Computed values

MgZr2Ta3C6 (space group No. 12), (131) facet; r²SCAN; adsorption energy of whole H2 in r2SCAN: -0.16 eV
zircon-type hafnium orthosilicate, (100) facet; r²SCAN; adsorption energy of whole H2 in r2SCAN: -0.16 eV
CsW3Te3 (space group No. 176), (10-10) facet; r²SCAN; adsorption energy of whole H2 in r2SCAN: -0.07 eV
Mo2OsAs7 (space group I4/mmm), (211) surface; r²SCAN; adsorption energy of whole H2 in r2SCAN: -0.48 eV
SmNiAsO (space group No. 129), (110) facet; r²SCAN; adsorption energy of whole H2 in r2SCAN: -0.16 eV
La6TeI10 (space group No. 2), (010) facet; r²SCAN; adsorption energy of whole H2 in r2SCAN: -0.16 eV
LiNiCuZnSb2 (space group No. 24), (101) facet; r²SCAN; adsorption energy of whole H2 in r2SCAN: -0.15 eV
YbRhGaGe (space group No. 62), (001) facet; r²SCAN; adsorption energy of whole H2 in r2SCAN: -0.16 eV
MgTiN2 (space group Pmc21), (010) surface; r²SCAN; adsorption energy of whole H2 in r2SCAN: -0.11 eV
Sc7Ge3S4 (space group No. 139), (001) facet; r²SCAN; adsorption energy of whole H2 in r2SCAN: -0.10 eV
Sc2V4O9 (space group No. 165), (01-12) facet; r²SCAN; adsorption energy of whole H2 in r2SCAN: -0.26 eV
BaReO4 (space group No. 63), (010) facet; r²SCAN; adsorption energy of whole H2 in r2SCAN: -0.05 eV
barium zincate (BaZnO2) (space group No. 63), (011) facet; r²SCAN; adsorption energy of whole H2 in r2SCAN: -0.11 eV
CsIn3Br6 (space group Pnnm), (001) surface; r²SCAN; adsorption energy of whole H2 in r2SCAN: -0.06 eV
Ba7Ta6O21 (space group No. 166), (0001) facet; r²SCAN; adsorption energy of whole H2 in r2SCAN: -0.10 eV
Sc7AlO12 (space group No. 148), (21-34) facet; r²SCAN; adsorption energy of whole H2 in r2SCAN: -0.15 eV
Th2GeSe (space group I41/amd), (100) surface; r²SCAN; adsorption energy of whole H2 in r2SCAN: -0.22 eV
BaLaSiO3N (space group No. 62), (101) facet; r²SCAN; adsorption energy of whole H2 in r2SCAN: -0.11 eV
Mg8Hg4Ti8O11 (space group No. 166), (0001) facet; r²SCAN; adsorption energy of whole H2 in r2SCAN: -0.08 eV
YMg7 (space group Cmcm), (001) surface; r²SCAN; adsorption energy of whole H2 in r2SCAN: -0.18 eV
Ni2Mn2Th5N9 (space group Immm), (001) surface; r²SCAN; adsorption energy of whole H2 in r2SCAN: -0.07 eV
NiCu2Zn2 (space group No. 139), (105) facet; r²SCAN; adsorption energy of whole H2 in r2SCAN: -0.34 eV
Pd8Au7In3 (space group No. 38), (119) facet; r²SCAN; adsorption energy of whole H2 in r2SCAN: -0.30 eV
NaNb2O5 (space group C2/m), (100) surface; r²SCAN; adsorption energy of whole H2 in r2SCAN: -0.07 eV